DFT results

C12H16NiO2S8 (space group P-1, no. 2)
functional: rVV10
remark: doubtful
m_h* (harmonic average over directions): 1.744 mₑ